Compound	Space group	Theory	E_f [eV/atom]
hexagonal LiSbZn	P6₃mc	HSE06+D3	-0.5
orthorhombic BiSc₄Se₃	Pmmm	PBEsol	-1.4
orthorhombic N₃ScTi₂	Immm	r2SCAN	-2.0
orthorhombic S₂Sc₄Te	Cmcm	r2SCAN	-1.6
monoclinic Ba₂Pd₉Sb₃	C2/c	PBEsol	-0.6
NiGeO3	R-3	HSE06	-1.6
cubic MoPt₃	Pm3̄m	r2SCAN	-0.2
tetragonal AlNi₂Si₃	P4̄m2	r2SCAN	-0.5